First-principles data

formula & symmetry & theory & result \\
\hline
BiCr$_{3}$S$_{6}$ & C2/m & r2SCAN+rVV10 & effective hole mass m$_{h}$* along the direction of largest mass 1.82 m₀; splitting between the top two valence bands at the VBM 0.57 eV; minimum energy separation to the next conduction band for states near the CBM 0.30 eV; minimum energy spacing between the highest and second-highest valence bands near the band edge 0.27 eV \\
Ni$_{3}$InPb$_{2}$ & P6/mmm & r2SCAN & formation energy from the elements 0.01 eV/atom \\
Na$_{2}$RhGaH$_{6}$ & Fm$\bar{3}$m & r2SCAN & magnetic moment per atom 0.00 μB/atom \\
ordered BiBr$_{1.5}$Cl$_{1.5}$ & P$\bar{3}$ & HSE06 & calculated min. direct gap 4.09 eV \\
Na2CuBi & Cmcm & r2SCAN & mean atomic volume 25.7 Å³/atom \\
ZrNF & P2$_{1}$/c & HSE06 & calculated min. direct gap 3.77 eV \\
RbClF & I4/mmm & r2SCAN & calculated electronic band gap 3.35 eV \\
Na$_{2}$ZrS$_{3}$ & C2/m & r2SCAN & formation energy from the elements -1.72 eV/atom \\